Calculated properties

- RuAl (Pm-3m), Sc on Ru's site at the antiphase boundary on (110), with a shift of 1/2[1-11], after sliding sideways from the ideal structure: RPBE on r2SCAN geometries (remark: not checked against measurements) E_seg at the site nearest the fault plane, negative for binding 0.058 eV, segregation energy at the lowest-energy site near the fault (negative = bound) -0.026 eV
- Ni_Co in CoSi(100) (Co/Si-terminated, site depth 3.0 Å): rev-vdW-DF2 (remark: this method missed its lab check on pure metals) solute segregation energy (zero at the corresponding site 4.3 Å deep, negative where this site is more stable) -0.03 eV
- Pt (platinum) (Fm3̄m), copper on the platinum sublattice at the γus configuration for (111) slip by 1/6[112̄]: r²SCAN (remark: not checked against measurements) E_seg at the site nearest the fault plane, negative for binding 0.065 eV, segregation energy at the lowest-energy site near the fault (negative = bound) -0.023 eV, Δγ per 1% of sites (dilute random solution estimate) -2.1 mJ/m²
- Ru (P63/mmc), Rh on Ru's site at the coherent twin boundary on (10-11): PBEsol on r2SCAN geometries (remark: not checked against measurements) segregation energy at the smaller site in the fault plane (negative = bound) -0.035 eV, segregation energy at the lowest-energy site near the fault (negative = bound) -0.030 eV
- AlAs (aluminum arsenide) (F4̄3m), Mn substituting for Al at the (110) antiphase boundary, after shear displacement parallel to the boundary plane, starting from the ideal structure, defect charge q = -1: r²SCAN (remark: not checked against measurements; the reference site may not be converged) E_seg at the site nearest the fault plane, negative for binding 0.420 eV, segregation energy at the lowest-energy site near the fault (negative = bound) -0.092 eV
- W in place of one N atom in the top plane of the N-terminated ε-TaN(10-11) surface, W moves off-site on relaxation: r2SCAN+rVV10 on rescaled rev-vdW-DF2 geometries (remark: the same calculation in rev-vdW-DF2 missed its lab check on pure metals; reference state: metastable, as a structure with a displaced host atom lies over 1 eV lower) solute segregation energy (zero at the corresponding site 4.8 Å deep, negative where this site is more stable) -5.48 eV
- Al (aluminum) (Fm3̄m), nickel on the aluminum sublattice at the γus configuration for (111) slip by 1/6[112̄]: PBEsol on r2SCAN geometries (remark: not checked against measurements) E_seg at the site nearest the fault plane, negative for binding 0.000 eV, segregation energy at the lowest-energy site near the fault (negative = bound) -0.032 eV
- Hf (hafnium) (P6₃/mmc), Mg substituting for Hf at the I2 intrinsic stacking fault on (0001): r²SCAN (remark: not checked against measurements) E_seg at the site nearest the fault plane, negative for binding -0.168 eV
- BN (F-43m), Ti on B's site at the coherent twin boundary on (111), a rotation twin, charge +1: HSE06 on r2SCAN geometries (remark: not checked against measurements) dopant segregation energy at the site closest to the fault plane, taken from the side of the polar fault with the lower dopant energy, negative values meaning segregation is favored -0.052 eV, dopant segregation energy at the most favorable site near the fault, taken from the side of the polar fault with the lower dopant energy, negative values meaning segregation is favored -0.386 eV
- AlSb (aluminum antimonide) (F4̄3m), Cd_Al at the ISF on the (111) plane, net charge -1 e: HSE06 on r2SCAN geometries (VASP) (remark: not checked against measurements; uncertain by about 0.005 eV from the potential step across the fault) dopant segregation energy at the site closest to the fault plane, taken from the side of the polar fault with the lower dopant energy, negative values meaning segregation is favored -0.017 eV
- SiC (F-43m), Al on Si's site at the intrinsic stacking fault on (111), charge -1: HSE06 on r2SCAN geometries (VASP) (remark: not checked against measurements; uncertain by about 0.01 eV from the potential step across the fault) dopant segregation energy at the site closest to the fault plane, taken from the side of the polar fault with the lower dopant energy, negative values meaning segregation is favored 0.038 eV, dopant segregation energy at the most favorable site near the fault, taken from the side of the polar fault with the lower dopant energy, negative values meaning segregation is favored -0.035 eV
- intermetallic IrAl (Pm3̄m), Al substituting for Ir at the (110) antiphase boundary, displacement vector 1/2[11̄1], after lateral displacement from the ideal structure: PBEsol on r2SCAN geometries (remark: not checked against measurements) E_seg at the site nearest the fault plane, negative for binding -0.941 eV
- Mo (molybdenum) (Im3̄m), indium on the molybdenum sublattice at the γus configuration for (110) slip by 1/2[11̄1]: PBEsol on r2SCAN geometries (remark: not checked against measurements) E_seg at the site nearest the fault plane, negative for binding -0.658 eV
- AlN (aluminum nitride) (P6₃mc), scandium on an aluminum site at an I1-type (0001) stacking fault, net charge 0 e: HSE06 on r2SCAN geometries (remark: not checked against measurements) E_seg at the site nearest the fault plane, negative for binding -0.036 eV
- Sb in place of one Ir atom 0.6 Å below the Si-terminated IrSi(011) surface, axes b < a < c, Sb relaxes off the site: BEEF-vdW on rescaled rev-vdW-DF2 geometries (remark: the same calculation in rev-vdW-DF2 missed its lab check on pure metals; metastable, as the impurity lies lower away from the site; reference state: a whole plane shifted sideways, so it may depend on the slab's size; reference state: metastable, as a structure with a displaced host atom lies lower) solute segregation energy (zero at the corresponding site 3.5 Å deep, negative where this site is more stable) -2.31 eV
- GaSb (gallium antimonide) (F4̄3m), He_i at a (110) anti-phase boundary (APB), net charge 0 e: r2SCAN (VASP) (remark: not checked against measurements) minimum segregation energy over the fault sites (E_seg < 0 when bound) 0.037 eV, segregation energy at the lowest-energy site near the fault (negative = bound) -0.003 eV
- Cu (Fm-3m), interstitial F at the extrinsic stacking fault on (111): PBEsol on r2SCAN geometries (remark: not checked against measurements) minimum segregation energy over the fault sites (E_seg < 0 when bound) -0.137 eV
- Pt_Ni in δ-Ni₂Si(100) (Ni-terminated, 0.7 Å below the surface), b < a < c setting: rev-vdW-DF2 (remark: this method missed its lab check on pure metals) solute segregation energy (zero at the corresponding site 3.8 Å deep, negative where this site is more stable) -0.43 eV
- InN (indium nitride) (P6₃mc), O_N at the (101̄0) IDB* inversion domain boundary, net charge +1 e: HSE06 on r2SCAN geometries (remark: not checked against measurements) E_seg at the site nearest the fault plane, negative for binding -0.165 eV
- CdS (cadmium sulfide) (P6₃mc), Cl substituting for S at the I2 intrinsic stacking fault on (0001), net charge +1 e: HSE06 on r2SCAN geometries (remark: not checked against measurements) dopant segregation energy at the site closest to the fault plane, taken from the side of the polar fault with the lower dopant energy, negative values meaning segregation is favored 0.029 eV, dopant segregation energy at the most favorable site near the fault, taken from the side of the polar fault with the lower dopant energy, negative values meaning segregation is favored 0.001 eV
- Rh (rhodium) (Fm3̄m), zirconium on the rhodium sublattice at the γus configuration for (111) slip by 1/6[112̄]: PBEsol on r2SCAN geometries (remark: not checked against measurements) E_seg at the site nearest the fault plane, negative for binding -0.159 eV, segregation energy at the lowest-energy site near the fault (negative = bound) -0.146 eV
- ZnTe (zinc telluride) (F4̄3m), Se_Te at the ISF on the (111) plane, net charge 0 e: PBEsol on r2SCAN geometries (remark: not checked against measurements) E_seg at the site nearest the fault plane, negative for binding 0.011 eV, segregation energy at the lowest-energy site near the fault (negative = bound) 0.005 eV
- Ag (silver) (Fm3̄m), Pb_Ag at the ISF on the (111) plane: r2SCAN (VASP) (remark: not checked against measurements) E_seg at the site nearest the fault plane, negative for binding -0.035 eV
- InSb (indium antimonide) (F4̄3m), Sb_In at the ISF on the (111) plane, net charge 0 e: HSE06 on r2SCAN geometries (VASP) (remark: not checked against measurements; the reference site may not be converged) E_seg at the site nearest the fault plane, negative for binding -0.055 eV
- GaAs (gallium arsenide) (F4̄3m), P_As at the ISF on the (111) plane, net charge 0 e: HSE06 on r2SCAN geometries (VASP) (remark: not checked against measurements) E_seg at the site nearest the fault plane, negative for binding 0.006 eV, segregation energy at the lowest-energy site near the fault (negative = bound) 0.000 eV
- Ir (Fm-3m), S on Ir's site at the coherent twin boundary on (111): RPBE on r2SCAN geometries (remark: not checked against measurements; a lower structure may be missing) E_seg at the site nearest the fault plane, negative for binding -0.185 eV
- InAs (indium arsenide) (F4̄3m), Sn replacing As at the coherent twin interface with (111) twin plane, rotation twin, q = -1: r²SCAN (remark: not checked against measurements) dopant segregation energy at the site closest to the fault plane, taken from the side of the polar fault with the lower dopant energy, negative values meaning segregation is favored 0.009 eV, dopant segregation energy at the most favorable site near the fault, taken from the side of the polar fault with the lower dopant energy, negative values meaning segregation is favored 0.005 eV
- Nb (Im-3m), La on Nb's site at the coherent twin boundary on (112), after sliding sideways from the ideal structure: RPBE on r2SCAN geometries (remark: not checked against measurements) E_seg at the site nearest the fault plane, negative for binding -0.116 eV
- W (tungsten) (Im3̄m), calcium on the tungsten sublattice at the γus configuration for (112) slip by 1/2[111̄]: PBEsol on r2SCAN geometries (remark: not checked against measurements) E_seg at the site nearest the fault plane, negative for binding -0.841 eV
- Au (gold) (Fm3̄m), Cu_Au at the ISF on the (111) plane: RPBE on rescaled r2SCAN geometries (VASP) (remark: not checked against measurements) E_seg at the site nearest the fault plane, negative for binding 0.021 eV, segregation energy at the lowest-energy site near the fault (negative = bound) 0.001 eV
- GaP (gallium phosphide) (F4̄3m), Ge replacing P at the coherent twin interface with (111) twin plane, rotation twin, q = -1: PBEsol on rescaled r2SCAN geometries (VASP) (remark: not checked against measurements; uncertain by about 0.005 eV from the potential step across the fault) dopant segregation energy at the site closest to the fault plane, taken from the side of the polar fault with the lower dopant energy, negative values meaning segregation is favored 0.003 eV, dopant segregation energy at the most favorable site near the fault, taken from the side of the polar fault with the lower dopant energy, negative values meaning segregation is favored -0.001 eV
- Al₃Sc (scandium trialuminide) (Pm3̄m), Pd_Sc at the (111) SISF, one half-crystal displaced by 1/3[1̄1̄2] relative to the other: r²SCAN (remark: not checked against measurements; the reference site may not be converged; a lower structure may be missing) E_seg at the site nearest the fault plane, negative for binding -0.385 eV, Δγ per 1% of sites (dilute random solution estimate) -7.9 mJ/m²